Calculated properties

| crystal | space group | functional | volumetric mass density [g cm⁻³] | decomposition energy (negative if stable) [meV atom⁻¹] | atomisation energy per atom [eV/atom] |
|---|---|---|---|---|---|
| monoclinic SrSiOS2 | P2_1 | DFT-r2SCAN | 2.71 | 36 | 5.19 |